Calculated properties

[r2SCAN on HSE06 geometries] Si (elemental silicon), fluorine-carbon pair (F_i–C_Si), charge 0, spin 1/2, about Cs symmetry, nucleus: Si with 1 F at 1.75 Å and 3 Si at 2.33 Å, 3.54 Å from the atom with the most spin (remark: this charge is never the stable one; probably depends on the cell's size): local spin population from Voronoi analysis = 0.009 electrons
[HSE06 on r2SCAN geometries] non-crystalline InGaZnO4, Ga atom (bonded to 5 O; 3.41 Å from the defect) at interstitial H (charge -1; as H on metal; nearest metals Zn at 1.6 Å, Zn at 1.8 Å, In at 2.7 Å, In at 2.7 Å and Zn at 3.2 Å) (remark: such values missed their lab check; a learned potential made the glass; usually not the lowest form at this charge; includes a lasting rearrangement of the glass; the sign means little, as η is near 1): C_Q(⁷¹Ga) = -8.5 MHz
[HSE06-D3//r2SCAN+rVV10] 1,3-cyclohexadiene adsorbed on α-cristobalite SiO2(101) with 4.9 single silanols per nm², coverage 0.61 per nm², intact (remark: the same calculation in r2SCAN+rVV10 missed its lab check): E_ads (negative for stable adsorption) = -0.64 eV
[hybrid DFT (HSE06)] monoclinic hafnium(IV) oxide [P21/c, #14], vacancy-titanium pair (VO–TiHf), charge +1, spin 1/2, on the O site with 3 Hf at a mean 2.08 Å, about C1 symmetry, nucleus: O with 1 Ti at 2.02 Å and 3 Hf at 2.14 to 2.23 Å, 2.02 Å from the atom with the most spin: ¹⁷O A-tensor eigenvalue of smallest magnitude = 1.83 MHz, intermediate-magnitude principal value of the ¹⁷O hyperfine tensor = 2.28 MHz, ¹⁷O A-tensor eigenvalue of largest magnitude = -6.61 MHz, core-polarisation term of the isotropic ¹⁷O HFCC = 0.75 MHz
[RPBE//r2SCAN+rVV10] fluorinated α-Al2O3(0001) with 15.3 F/nm², reaction Al(Me2amd)* + 2 F* → Al vacancy + AlF2(Me2amd)(g) (Me2amd = N,N'-dimethylacetamidinate) at a top Al atom (originally bonded to 3 O and 3 F), 1.37 nm² cell (remark: not checked against measurements): etch product desorption energy = 0.44 eV
[r2SCAN+rVV10] clean ruthenium (0001) surface, reaction Ru(EtCp)(dmpd) → C14H19Ru* + H* (by C-H scission; Ru(EtCp)(dmpd) = (2,4-dimethylpentadienyl)(ethylcyclopentadienyl)ruthenium) at a full inhibitor layer of (dimethylamino)trimethylsilane (bound by SiMe3(NMe2) → SiC5H14N* + ½ H2; 1.9 per nm²), 1.57 nm² cell (remark: the inhibitors move aside, over an unknown barrier): Bader charge of the reacting Ru atom at the transition state = 0.09 e, Bader charge of the reacting C atom at the transition state = -0.14 e, Bader charge of the reacting H atom at the transition state = -0.07 e
[PBEsol on HSE06 geometries] monoclinic gallium sesquioxide, interstitial oxygen (O_i), charge -1, spin 1/2, about Ci symmetry, nucleus: Ga with 6 O at 1.87 to 2.11 Å, 3.43 Å from the atom with the most spin, mean of 2 alike (remark: this charge is never the stable one): CQ(⁶⁹Ga) = -19.8 MHz, local spin population from Voronoi analysis = 0.000 electrons
[r2SCAN+rVV10//rev-vdW-DF2] adlayer of TaCp on N-terminated ε-TaN(10-11), 1.12 nm² cell (remark: not checked against measurements): E_form per adsorbate (mean, 0.9 nm⁻², reference states Ta(s), CH4(g), H2(g)) = 4.51 eV, E_form per adsorbate (mean, 1.8 nm⁻², reference states Ta(s), CH4(g), H2(g)) = 4.48 eV, E_form per adsorbate (mean, 2.7 nm⁻², reference states Ta(s), CH4(g), H2(g)) = 4.54 eV, E_form per adsorbate (mean, 3.6 nm⁻², reference states Ta(s), CH4(g), H2(g)) = 4.59 eV, E_form per adsorbate (mean, 4.5 nm⁻², reference states Ta(s), CH4(g), H2(g)) = 5.21 eV
[PBEsol ΔSCF on r2SCAN+rVV10 geometries] adsorbate-free β-Si3N4(0001), S atom (in C2H5S; bonded to C, and to N and Si of the surface) of reacted EtSH (split into C2H5S (on N and Si) and H (on Si)), coverage 0.67 per nm² (remark: not checked against measurements; the surface is metastable, as it has a lower form; other products may be lower): S 2p3/2 core-level shift (CLS) referenced to S bonded to H and C in gas-phase C2H5SH = 1.29 eV
[hybrid DFT (HSE06)] Sb_Sn point defect in unsupported puckered 2D SnSe (remark: not checked against measurements): formation energy in the 0 charge state from solid Sb and α-Sn = 1.32 eV
[r2SCAN on r2SCAN+rVV10 geometries] bare Ir(111), Cl atom (in ClSi; bonded to Si) of reacted SiH3Cl (split into ClSi (on Ir) and 3 × H (on Ir)), coverage 0.98 per nm² (remark: other products may be lower): Bader atomic charge q(Cl) in the electronic ground state = -0.73 e, atoms-in-molecules (AIM) charge on Cl with the core vacancy present and its charge counted = -0.06 e, change in adsorbate Bader electron population from the ground state to the core-hole state (overestimates electron transfer) = 0.81
[r2SCAN ΔSCF on r2SCAN+rVV10 geometries] Mo(110) surface with a 1/2 ML (2×1) oxygen overlayer in threefold sites, surface Mo atom (bonded to 2 O and 10 Mo, and to O of the adsorbate; 1.1 Å below the adsorbate-free surface's top heavy atom; one of 2 alike) beside reacted H2O2 (split into 2 × OH (on Mo)), coverage 0.89 per nm² (remark: other products may be lower): binding energy Eb of the molybdenum 3d5/2 level with respect to the Fermi energy after calibration to one experimental line = 228.40 eV, molybdenum 3d5/2 core-electron binding energy shift (ΔCEBE) from the same level in the substrate = 0.51 eV, Mo 3d5/2 initial-state shift vs. the substrate line = 0.64 eV, Mo 3d5/2 final-state shift vs. the substrate line = -0.13 eV